uncovered (110) face of tungsten, surface W atom (bonded to 10 W, and to 2 N of the adsorbate; level with the adsorbate-free surface's top heavy atom; one of 2 alike) beside intact adsorbed N2, coverage 0.88 per nm²; RPBE ΔSCF on r²SCAN+rVV10 geometries (remark: its lab check passed, but had no case like this); Fermi-referenced W 4f7/2 XPS binding energy calibrated to a single measured peak: 31.50 eV; W 4f7/2 core-level shift with respect to the substrate line: 0.11 eV